1. PdAgO2 (space group No. 194): DFT-PBEsol formation energy -0.3 eV per atom
2. MgV2Se4 (space group No. 12): DFT-PBEsol formation energy -0.9 eV per atom
3. ReIr5 (space group Cmmm), +1.5% biaxial strain in the (001) plane: OFR2 density of states within about 0.2 eV of the Fermi level 0.799 states/eV per atom, energy relative to the unstrained cell 12.52 meV/atom, mean in-plane stress, positive in tension 9.429 GPa
4. AgInI4 (space group No. 82): DFT-PBEsol lowest optical phonon at the zone centre (negative if imaginary) 25.98 cm⁻¹, mean electronic relative permittivity 4.804, long-wavelength refractive index (mean over directions) 2.192
5. TiMo5Ge2 (space group No. 115): DFT-r2SCAN computed band gap 0.0 eV
6. 2H-SnS2 (space group No. 164), under uniaxial strain of +2.4% in the [11-20] direction: HSE06+D3(BJ) computed band gap 2.0 eV; vs lab value: unstrained SnS2 (2H, P-3m1): band gap 2.2 eV (indirect)
7. KHSe (space group R3m): DFT-r2SCAN hole mass (harmonic mean over directions) 0.892 m_e, shear modulus (Hill average) 6.12 GPa, Young's modulus (Hill average) 16.13 GPa, elastic constant C11 26.41 GPa, elastic constant C12 13.17 GPa
8. Ba4Tl3InBi4 (space group No. 8): DFT-PBEsol hole mass (harmonic mean over directions) 0.410 m_e, shear modulus (Hill average) 15.09 GPa, Young's modulus (Hill average) 38.59 GPa, Poisson's ratio (Hill average) 0.279, longitudinal speed of sound in a polycrystal 2.548 km/s
9. La6MoO12 (space group No. 148), at 8 GPa: HSEsol computed smallest direct gap 3.664 eV
10. InAlS2 (space group No. 140): PET-OMat-S (machine-learned potential) formation energy -0.8 eV per atom
11. SrCdSn2O6 (space group R3): WC (remark: doubtful: it includes the strain energy of another functional's geometry) energy of mixing from CdSnO3 and SrSnO3 in the R-3 structure -2.989 meV/atom
12. Sc2CuAl3 (space group No. 8): DFT-PBEsol formation energy -0.5 eV per atom